Measurements on unstrained FePd (CuAuI type, P4/mmm) find an ordered moment of 2.85 μB (for Fe).
Q: What does DFT (LDA) give for FePd [R-3m] (-1% biaxial strain in the (10-10) plane)?
A: The average DOS within approximately ±0.2 eV of the Fermi level is 0.803 states/eV per atom, the mean magnitude of the group velocity on the Fermi surface is 4.025 10⁵ m/s, the spin polarization ratio near the Fermi energy is -65.97 %, the largest atomic spin magnetic moment is 2.778 μB, the energy difference ΔE with respect to the unstrained lattice is 2.989 meV atom⁻¹ and the mean in-plane stress (negative in compression) is -3.636 GPa.

Q: What does DFT-PBE give for alpha-NbPd$_3$?
A: The average DOS within approximately ±0.2 eV of the Fermi level is 0.483 states/eV per atom and the mean magnitude of the group velocity on the Fermi surface is 4.493 10⁵ m/s.

Q: What does PBE+rVV10L give for MoN (molybdenum nitride) [P6$_3$/mmc] ((0001) plane strained biaxially by +2%, remaining dimensions unchanged)?
A: The average DOS within approximately ±0.2 eV of the Fermi level is 0.426 states/eV per atom.

Q: What does DFT-r2SCAN give for intermetallic TaW [Cmmm]?
A: The average DOS within approximately ±0.2 eV of the Fermi level is 0.749 states/eV per atom and the mean magnitude of the group velocity on the Fermi surface is 6.453 10⁵ m/s.

Q: What does DFT-PBE give for Si5C3Ge2 [I-4m2] (at 3 GPa) (remark: doubtful: the k-mesh, or the interpolation on it, may be too coarse)?
A: The average DOS within approximately ±0.2 eV of the Fermi level is 0.162 states/eV per atom.

Task: estimate the DFT (LDA) result for tetragonal Pd3Bi2AlCl2 [I-4m2].
Answer: average DOS within approximately ±0.2 eV of the Fermi level 0.308 states/eV per atom

Q: What does DFT-r2SCAN give for Sn5Si3 [P3m1]?
A: The average DOS within approximately ±0.2 eV of the Fermi level is 0.108 states/eV per atom.

Task: estimate the DFT-PBEsol result for HfFeGe (hafnium iron germanide) [P$\bar{6}$2m] ((10$\bar{1}$0) in-plane biaxial strain of -1%).
Answer: average DOS within approximately ±0.2 eV of the Fermi level 0.558 states/eV per atom, energy difference ΔE with respect to the unstrained lattice 2.932 meV atom⁻¹ and mean in-plane stress (negative in compression) -3.217 GPa

Task: estimate the DFT-PBE result for TiW2 [Cmmm] (+1.5% biaxial strain in the (001) plane).
Answer: average DOS within approximately ±0.2 eV of the Fermi level 1.006 states/eV per atom, energy difference ΔE with respect to the unstrained lattice 6.595 meV atom⁻¹ and mean in-plane stress (negative in compression) 4.343 GPa

Task: estimate the DFT-PBEsol result for HfNbC$_2$ (hafnium niobium carbide) [R$\bar{3}$m].
Answer: average DOS within approximately ±0.2 eV of the Fermi level 0.275 states/eV per atom

Task: estimate the DFT-PBEsol result for HfTaNbSi3 [I4mm].
Answer: average DOS within approximately ±0.2 eV of the Fermi level 0.608 states/eV per atom, Drude plasma energy ħω_p averaged over directions 4.897 eV, bare in-plane plasma frequency ω$_p$,ab 4.771 eV, Drude plasma energy ħω_p along the c axis 5.140 eV, directionally averaged resistivity–mean free path product 10.51 10⁻¹⁶ Ω m² and (ρλ)_ab 10.72 10⁻¹⁶ Ω m²

Q: What does DFT-PBEsol give for ordered Zr$_{0.5}$Ti$_{0.5}$Se$_2$ [P$\bar{4}$m2] (remark: doubtful)?
A: The average DOS within approximately ±0.2 eV of the Fermi level is 0.133 states/eV per atom.